Ba2HfReO6 [P4/mmm], +2.25% shear strain between [110] and [001]; LDA; DOS within ~0.2 eV of EF: 0.238 states/eV per atom; energy difference ΔE with respect to the unstrained lattice: 1.844 meV atom⁻¹; shear stress: 1.973 GPa
rhombohedral MoCoAl4 [R-3m]; GGA-PBEsol; DOS within ~0.2 eV of EF: 0.570 states/eV per atom
tetragonal Zr2Au2In [P4/mbm]; BLYP; DOS within ~0.2 eV of EF: 0.727 states/eV per atom
tetragonal TaNbS8 [P422]; GGA-PBE; DOS within ~0.2 eV of EF: 0.245 states/eV per atom
SnHg2SeTe2 [P-3m1]; r²SCAN; DOS within ~0.2 eV of EF: 0.270 states/eV per atom
V6GeSi [Pm-3], +0.5% uniaxial strain along [001]; GGA-PBE; DOS within ~0.2 eV of EF: 1.415 states/eV per atom; energy difference ΔE with respect to the unstrained lattice: 0.111 meV atom⁻¹; uniaxial stress (tension positive): 0.870 GPa
B2 titanium monoaluminide; GGA-PBEsol; DOS within ~0.2 eV of EF: 1.164 states/eV per atom; average Fermi velocity: 2.723 10⁵ m/s; energy difference ΔE with respect to the P-6m2 phase: -15.54 meV atom⁻¹
Te [Pm-3m], at 1 GPa; r²SCAN; DOS within ~0.2 eV of EF: 0.535 states/eV per atom; average Fermi velocity: 16.28 10⁵ m/s
WTi2V2C5 [R3m]; GGA-PBE; DOS within ~0.2 eV of EF: 0.342 states/eV per atom
monoclinic GeCSi6 [Pm], under biaxial strain of -4.5% in the (001) plane, other dimensions fixed; r²SCAN; DOS within ~0.2 eV of EF: 0.130 states/eV per atom
HfZrVSe6, sheet, +2% biaxial strain in its plane; PW91; DOS within ~0.2 eV of EF: 0.611 states/eV per atom; spin polarization ratio near the Fermi energy: 34.23 %; maximum local spin moment: 1.783 μ_B
zinc-blende indium monobismuthide, under biaxial strain of -2.4% in the (110) plane, other dimensions fixed; r²SCAN (remark: doubtful); DOS within ~0.2 eV of EF: 0.049 states/eV per atom
orthorhombic IrNiSi2 [Pmn21]; optB88-vdW; DOS within ~0.2 eV of EF: 0.196 states/eV per atom
rhombohedral Zr2V3N5 [R-3m]; GGA-PBEsol; DOS within ~0.2 eV of EF: 0.660 states/eV per atom; maximum local spin moment: 0.000 μ_B
orthorhombic PtPdSn8 [C222], +2% [100] uniaxial strain; GGA-PBE; DOS within ~0.2 eV of EF: 0.351 states/eV per atom; energy difference ΔE with respect to the unstrained lattice: 2.414 meV atom⁻¹; uniaxial stress (tension positive): 1.606 GPa
trigonal MnFeCo4Ni2 [P3m1]; WC; DOS within ~0.2 eV of EF: 1.122 states/eV per atom; spin polarization ratio near the Fermi energy: -30.01 %; maximum local spin moment: 2.385 μ_B